Formula & Symmetry & Case & Functional & Remark & Result \\
\hline
non-crystalline Al₂O₃ with 7.2 surface OH groups per square nanometer & - & MoO2Br2 adsorbed on a full inhibitor layer of bis(dimethylamino)dimethylsilane (bound by SiMe2(NMe2)2 + H* → SiC4H12N* + C2H7N; 1.8 per nm²), 1.11 nm² cell & transition-state theory on r2SCAN+rVV10 & not checked against measurements; one patch of a glass that a learned potential made; the slab has a lower form; with estimated vibrations & activation energy of non-dissociative desorption at 400 °C (Arrhenius) 1.25 eV; log10 of the prefactor of molecular desorption in s⁻¹ at 400 °C 17.6; log10 k_des (k_des in s⁻¹) for desorption of the intact molecule at 250 °C 5.5; log10 k_des (k_des in s⁻¹) for desorption of the intact molecule at 400 °C 8.2; log10 k_des (k_des in s⁻¹) for desorption of the intact molecule at 550 °C 9.9 \\
wz-GaN with a cation-site Sc concentration of 33.3% & - & stress-free, one quasi-random Ga32Sc16N48 cell & HSE06 & - & cell parameter a 3.304 Å; c-axis lattice parameter 5.202 Å \\
gas-phase dissociation InEt3 → InEt2 + C2H5 & - & - & ωB97M-V//ωB97X-D3(BJ) & not checked against measurements & bond dissociation energy at 0 K 2.47 eV \\
dissociation of adsorbed SiH₃I into adsorbed SiH₃ and an adsorbed I atom on Ni-terminated δ-Ni₂Si(100) (axes b < a < c) & - & - & RPBE//rev-vdW-DF2 & not checked against measurements & Δ_rE for separately adsorbed species -0.80 eV \\
2H-AlN & - & nitrogen self-interstitial, charge +1, spin 1, about Cs symmetry, nucleus: Al with 4 N at 1.86 to 1.90 Å, 4.43 Å from the atom with the most spin, mean of 2 alike & DD-PBE0 on HSE06 geometries & the isotropic part lacks core polarization & isotropic hyperfine parameter a for ²⁷Al 2.79 MHz; ²⁷Al anisotropic hyperfine constant b (A∥ = a + 2b) 0.49 MHz \\
RhSi & P213 & randomly placed Si vacancies, 6.2 per 100 lattice sites, or 12% of the Si sites & PBEsol & - & RMS atomic displacement from lattice sites 0.08 Å; largest principal strain against the perfect crystal at equal volume (in any cell, uncertain by up to 2 points) 0.2 % \\
amorphous Si₂N₂O functionalized with NH₂ at 1.7/nm², OH at 3.4/nm² and NH at 3.4/nm² & - & reaction N-H* + SiHCl3 → N-SiHCl2* + HCl, 1.18 nm² cell & r2SCAN+rVV10 & not checked against measurements; its edge-sharing tetrahedra may be unusually reactive; one patch of a glass that a learned potential made; the product isn't quite the equation's; the slab has a lower form & reaction energy from the separated reactants to the separated products -0.02 eV \\
gas-phase dissociative ionization e⁻ + SnCl(NMe2)2 → SnCl(NMe2)⁺ + NMe2 + 2 e⁻ & - & - & r2SCAN-D4//ωB97X-D3(BJ) & not checked against measurements; a structure keeps a stray imaginary mode & thermochemical threshold E_th(0 K) 8.47 eV \\
bare amorphous InGaZnO4 & - & F atom (bonded to Ga and Zn of the surface) of reacted F2 (split into F (on Ga and Zn) and F (on Zn)), coverage 0.86 per nm² & PBEsol ΔSCF on r2SCAN+rVV10 geometries & its lab check passed, but had no case like this; one small patch, and a learned potential made the glass; other products may be lower & F 1s BE (vs. E_vac of the adsorbate-free surface, one-point calibration to experiment) 690.42 eV \\
SiCH₃/Ir(111) & - & - & r2SCAN+rVV10//rev-vdW-DF2 & the same calculation in rev-vdW-DF2 missed its lab check & formation energy (gas-phase references: CH₄, SiH₄, H₂) -2.36 eV \\
clean TiN(100) & - & reaction RuO4 → RuO3* + O* at a full inhibitor layer of N,N-dimethylaniline (bound by PhNMe2 → C8H10N* + ½ H2; 2.2 per nm²), less one molecule per cell,, 1.78 nm² cell & r2SCAN+rVV10 & not checked against measurements; from a constrained structure, not a true saddle; its electronic state is in doubt & saddle-point energy relative to the isolated reactants -8.55 eV; E_TS(inhibited) − E_TS(uninhibited), each at its best site -1.57 eV \\
CH3CH2CH2CH3 adsorbed on Mo/Si-terminated tetragonal MoSi2(110) & - & - & optB88-vdW//rev-vdW-DF2 & the same calculation in rev-vdW-DF2 missed its lab check on binding energies & Gibbs free energy change on adsorption (harmonic) at 200 °C and 10 Pa 0.54 eV; Gibbs free energy change on adsorption (harmonic) at 300 °C and 10 Pa 0.79 eV; Gibbs free energy change on adsorption (harmonic) at 400 °C and 10 Pa 1.02 eV \\
Ti-substituted Hf₀.₅Zr₀.₅O₂ with the tetragonal P42/nmc structure and an Ti cation fraction of 6.25% & - & clamped to the polar phase's (001) plane at -3% biaxial strain, in its own lowest orientation, one quasi-random Hf15Zr15Ti2O64 cell & PBEsol & the same calculation in r2SCAN+rVV10 missed its lab check & ΔE vs. polar Pca21 film 7.6 meV per formula unit \\
monoclinic ZrO₂ & - & chlorine substitutional on oxygen, charge 0, spin 1/2, on the O site with 3 Zr at a mean 2.09 Å, about C1 symmetry, nucleus: Zr with 7 O at 2.06 to 2.30 Å, 3.3 Å from the atom with the most spin & PBEsol on HSE06 geometries & not checked against measurements & quadrupole interaction constant eQV_zz/h for zirconium-91 -19.8 MHz \\
the reaction (Cp)* + O* → cyclo[CCHCHCHCH]* + OH* on Ni(111) & - & - & rev-vdW-DF2 & not checked against measurements & Δ_rE for separately adsorbed species 0.90 eV \\
HfO₂/SiO₂/Si₀.₇₅Ge₀.₂₅(001) (channel strained to Si) & - & Si atom (bonded to 1 H at 1.59 Å, 2 Si at 2.32 to 2.33 Å and 1 Ge at 2.39 Å; bonded to the added H; 5.7 Å into the Si0.75Ge0.25 from the Si0.75Ge0.25/SiO2 interface at the channel's lower face) at interstitial H (charge +1; 6.6 Å into the Si0.75Ge0.25 from the Si0.75Ge0.25/SiO2 interface at the channel's lower face) in a stack & HSE06 & one small model of the interface; the alloy is an ordered stand-in & q_IAO(Si) in the ground state 0.24 e \\
single-layer GeSe with the SnS-type structure & - & at +4% strain along the armchair axis with the other axis held, in a form with the cell's two metals shifted opposite ways, on the polar form's lattice & PBEsol & not checked against measurements & energy referenced to the polar state 90.45 meV per 4-atom cell \\
the gas-phase reaction GeCl2(NHMe2) → GeCl2 + HNMe2 & - & - & a collision-limit estimate on r2SCAN-D4//PBE0-D3(BJ) & not checked against measurements & log10 of the upper limit to the high-pressure-limit rate constant (s⁻¹) at 200 °C 5.9; log10 of the upper limit to the high-pressure-limit rate constant (s⁻¹) at 300 °C 8.1; log10 of the upper limit to the high-pressure-limit rate constant (s⁻¹) at 400 °C 9.6 \\
Si(111), with one F on each top Si atom & - & etch step (*Si)2SiF2 → the surface without it + SiF2(g) (SiF2 leaving; once the site has reacted with 1 F2), 1.15 nm² cell & r2SCAN+rVV10 & this method missed its lab check on barriers; a lower path may exist; an adsorbed atom starts beneath the surface; other bonds change too & E_TS − E_products(ads) 0.06 eV; effective activation energy E_a,eff (largest uphill climb from any state to a later one, desorption included) 2.76 eV \\
H₂O* + Cl* → HCl* + OH* over Rh(111) at an Cl precoverage of 6.0 per nm² & - & 1.01 nm² cell & optB88-vdW//rev-vdW-DF2 & not checked against measurements & Δ_rE for separately adsorbed species 1.23 eV \\
wurtzite-phase ZnO(0001) layer between two rhodium (111) contacts held at the same potential & - & 8 cation planes thick, fcc Rh strained to fit the film, abrupt single-domain model, at the interface that the polarization points toward & r2SCAN+rVV10 & not checked against measurements & interlayer spacing between the last cation layer of the film and the first electrode layer 2.32 Å; buckling Δz of the first electrode plane 0.07 Å; Bader charge per unit area of the electrode half nearer the interface -1.55 e/nm²; average Bader charge of the film's outermost O atoms -1.24 e; maximum vertical offset Δz of the film's O from its outermost cations (positive toward the electrode) -0.70 Å \\
gaseous RhCl4⁺ & - & singlet, cation of: rhodium tetrachloride & B2GP-PLYP-D3(BJ)//ωB97X-D3(BJ) & - & S–T gap E_triplet − E_singlet (without ZPVE) 0.51 eV \\
H at the asymmetric 35.4° grain boundary (1 -4 1)/(-11 -4 5) (Σ27) in L12 Al3Sc & - & lowest arrangement found, 1.88 solute atoms per nm² & r2SCAN & not checked against measurements & ⟨E_seg⟩ per solute atom (from its most stable bulk Al₃Sc site, negative if bound) -0.91 eV \\
neutral Be atom interacting with a neutral Kr atom in vacuum & - & lowest electronic state found, classical scattering by the repulsive part of the potential, Kr striking Be at rest, by laboratory energy & scalar-relativistic r2SCAN & not checked against measurements & nuclear stopping cross section at 1030 eV 428 eV Å²; nuclear stopping cross section at 3089 eV 635 eV Å²; nuclear stopping cross section at 10298 eV 892 eV Å²; nuclear stopping cross section at 30895 eV 1010 eV Å² \\
Ti(N(CH3)2)Cl2 adsorbed on Si-terminated C54-TiSi2(111) precovered with 17.6 Si per nm² & - & 1.36 nm² cell & r2SCAN+rVV10//rev-vdW-DF2 & the same calculation in rev-vdW-DF2 missed its lab check on clean surfaces; the surface itself rearranges; the layer rearranges into a lower form than its reference; the layer has a lower arrangement that the search missed; the search may have missed a lower arrangement of the layer & formation energy (reference states: Ti(s), CH₄(g), NH₃(g), HCl(g), H₂(g)) -2.98 eV; adsorption energy difference from the bare surface (positive if weaker) -0.29 eV \\
wurtzite ZnO & P63mc & Al on Zn's site next to a vacancy of Zn, charge +1, spin 1, about Cs symmetry, nucleus: O with 3 Zn at 2.00 to 2.01 Å, with the most spin, mean of 2 alike & HSE06 & - & smallest-magnitude principal value of the ¹⁷O hyperfine tensor 35.6 MHz; ¹⁷O principal hyperfine coupling constant (middle by magnitude) 35.8 MHz; ¹⁷O principal hyperfine coupling constant (largest in magnitude) -152 MHz; core-polarization contribution to the ¹⁷O isotropic hyperfine coupling constant 54.1 MHz \\
the reaction NbI4* → NbI3* + I* on Si-terminated NbSi2(10-12) & - & - & optB88-vdW//rev-vdW-DF2 & this method puts whole depositions too far uphill; the surface itself rearranges & Δ_rE for separately adsorbed species -0.45 eV \\
amorphous In-Zn oxide (In:Zn = 1:2) & - & In atom (with a share of the trapped electrons; neighbours O at 2.20, 2.21 and 2.23 Å; H at 2.44 Å; nearest metal In at 2.96 Å; 1.91 Å from the defect) at an O vacancy holding one H (charge -1; as H on metal; the missing O was bonded to 4 In; nearest metals In at 1.9 Å, In at 2.2 Å, In at 2.3 Å, In at 2.7 Å and Zn at 2.9 Å) & r2SCAN & such values missed their lab check, which had only other elements; a learned potential made the glass; it may ionize in a larger cell; metals trap two of the electrons, and in HSE06 such forms are almost never as stable as charge +1 & ¹¹⁵In NMR quadrupolar coupling parameter C_Q 276 MHz; quadrupolar asymmetry parameter η_Q 0.81 \\
gas-phase reaction PMe2I → PMe2 + I & - & - & ωB97M-V//PBE0-D3(BJ) & - & bond strength as the dissociation enthalpy at T = 298 K 221.5 kJ/mol; Gibbs free energy change of the reaction at 298 K and 1 bar 182 kJ/mol; Gibbs free energy change of the reaction at 500 K and 1 bar 156 kJ/mol; Gibbs free energy change of the reaction at 700 K and 1 bar 130 kJ/mol \\
H interstitial in an Mo(110)/amorphous Al₂O₃/Mo(110) stack & - & 1.3 Å from the electrode's outer plane at interface 1, 8.9×10¹³ per cm² & HSE06 & one site in one model & ΔN_Bader of the electrode due to the defect (positive for electrons gained) -0.32; Q_Bader(H) -0.49 e \\
SiCl2N(C(CH3)(NCH3))(CH3) adsorbed on Si-terminated IrSi(011) (axes b < a < c) & - & - & rev-vdW-DF2 & this method missed its lab check; some starts fell apart, so it may be short-lived & formation energy against CH₄(g), NH₃(g), SiH₄(g), HCl(g) and H₂(g) -0.57 eV \\
the gas-phase reaction B(OiPr)3 + NH3 → B(NH2)(OiPr)2 + iPrOH & - & - & ωB97M(2)//PBE0-D3(BJ) & not checked against measurements; the barrier from the reactants' complex may be much higher & one-step activation enthalpy at 298 K relative to the separated reactants 110.7 kJ/mol \\